Within optB88-vdW, an isolated sheet of Mo2WS3Se3 (Cm) (layer count 2) (remark: doubtful) is found to have an ionization potential of 4.50 eV.

An isolated sheet of aluminium antimonide (R-3m) (1 layer thick) was studied in PBE+D3(BJ), where its mean distance to the nearest neighbour equals 2.785 Å, its height between the outermost atoms equals 5.925 Å and its lattice constant a equals 3.428 Å.

Within PBEsol, the point defect P_S (site 1 of 2) in Mg4S2SeTe (Imma) (site fraction 1/8) is found to have a lattice constant a of 7.568 Å, a lattice constant b of 10.92 Å, a lattice constant c of 7.810 Å, a mean distance from the doped site to its 6 nearest neighbours of 2.660 Å and a change in volume per atom of 0.056 %.

Within LDA, the (110) surface of tetragonal WSi2 (I4/mmm) (11.3 Å film) is found to have a work function of 4.44 eV. In the lab, WSi2 (I4/mmm) shows a work function of 4.62 eV.